Simulation summary

LaPt3 [I41/amd], (001) surface by PET-MAD, on a structure that it relaxed and DFT didn't → adsorption energy of atomic hydrogen with the structure optimized and evaluated by a machine-learning potential -0.76 eV